DFT results

cubic Zn$_{3}$Sb$_{2}$ (space group Pn$\bar{3}$m) was studied in PBE (remark: doubtful), where its density of states within about 0.2 eV of the Fermi level equals 0.213 states/eV per atom.